Q: What does RPBE give for the (100) surface of rutile VO2 [P42/mnm] (11.3 Å film) (remark: doubtful: it includes the strain energy of another functional's geometry)?
A: The surface energy σ is 0.27 J/m².

Q: What does DFT (PBEsol) give for PtPd$_3$Ni$_2$Si$_3$ (010) [No. 38] (5.3 Å thin film)?
A: The surface energy σ is 2.15 J/m².

Q: What does DFT (PBE) give for In$_3$PSb$_2$ (11$\bar{2}$0) [No. 156] (9.1 Å thin film)?
A: The surface energy σ is 0.34 J/m².

Q: What does DFT (PBEsol) give for the (0001) surface of corundum-type In2O3 [R-3c] (9.7 Å film)?
A: The surface energy σ is 1.20 J/m².

Q: What does PET-OMat-S (machine-learned potential) give for the (100) surface of tantalum tetratelluride (TaTe$_4$) [No. 124] (13.2 Å thin film)?
A: The surface energy σ is 0.03 J/m².

Q: What does DFT (PBE) give for the (11-20) surface of Nb3CN2 [P-6m2] (4.5 Å film)?
A: The surface energy σ is 2.77 J/m².

Q: What does SevenNet-l3i5 (machine-learned potential) give for Cu$_2$HfP$_2$ (10$\bar{1}$1) [No. 164] (8.6 Å thin film)?
A: The surface energy σ is 1.32 J/m².

Q: What does DFT (PBEsol) give for the (010) surface of Rh2Sn [Pnma] (8.4 Å film)?
A: The surface energy σ is 1.82 J/m².

Q: What does r2SCAN meta-GGA give for the (10-10) surface of hcp Pb [P63/mmc] (9.0 Å film)?
A: The surface energy σ is 0.35 J/m².
Experiment gives Pb (Fm-3m) a mean surface energy of 0.62 J/m² (high temperature, near melting point).

Q: What does DFT-LDA give for the (11$\bar{2}$0) surface of magnesium silicon nitride (MgSiN$_2$) [No. 166] (4.2 Å thin film) (remark: doubtful: it includes the strain energy of another functional's geometry)?
A: The surface energy σ is 3.06 J/m².

Q: What does DFT (PBE) give for TaNb$_2$N$_3$ (010) [No. 8] (4.4 Å thin film) (remark: doubtful: it includes the strain energy of another functional's geometry)?
A: The surface energy σ is 3.06 J/m².

Task: estimate the DFT-LDA result for the (010) surface of diniobium pentoxide (Nb$_2$O$_5$) [No. 59] (6.4 Å thin film) (remark: doubtful: it includes the strain energy of another functional's geometry).
Answer: surface energy σ 1.02 J/m²

Q: What does rev-vdW-DF2 give for TaWMo (11$\bar{2}$0) [No. 156] (4.5 Å thin film) (remark: doubtful: it includes the strain energy of another functional's geometry)?
A: The surface energy σ is 3.21 J/m².

Task: estimate the PET-OMAD-S (machine-learned potential) result for Ta$_2$NbSi$_6$ (001) [No. 21] (19.8 Å thin film).
Answer: surface energy σ 2.29 J/m²

Q: What does PW91 give for the (110) surface of WGeSi [I4mm] (6.9 Å film) (remark: doubtful: it includes the strain energy of another functional's geometry)?
A: The surface energy σ is 1.85 J/m².

Q: What does PET-OMat-S (machine-learned potential) give for the (010) surface of chromium monoarsenide (CrAs) [No. 62] (3.6 Å thin film)?
A: The surface energy σ is 0.74 J/m².

Task: estimate the DFT (PBE) result for VCoCu (100) [No. 107] (6.0 Å thin film).
Answer: surface energy σ 2.47 J/m²

Task: estimate the revPBE result for α-PbO2-type germanium(IV) oxide (100) [No. 60] (4.4 Å thin film) (remark: doubtful: it includes the strain energy of another functional's geometry).
Answer: surface energy σ 1.01 J/m²

Task: estimate the EAM (force field) result for the (010) surface of MgAl2 [Cmmm] (12.6 Å film).
Answer: surface energy σ 0.72 J/m²

Q: What does DFT (PBEsol) give for the (11-20) surface of NaInS2 [R-3m] (7.6 Å film)?
A: The surface energy σ is 0.48 J/m².

Task: estimate the DFT (PBEsol) result for Co$_2$InSb (100) [No. 12] (18.1 Å thin film).
Answer: surface energy σ 1.42 J/m²

Q: What does DFT (PBEsol) give for CsCl-type TaMo (110) (4.5 Å thin film)?
A: The surface energy σ is 2.97 J/m².

Task: estimate the DFT-LDA result for γ-copper monobromide (110) (10.1 Å thin film).
Answer: surface energy σ 0.18 J/m²

Q: What does r2SCAN meta-GGA give for Ru$_2$N (11$\bar{2}$0) [No. 166] (6.9 Å thin film) (remark: doubtful: it includes the strain energy of another functional's geometry)?
A: The surface energy σ is 1.46 J/m².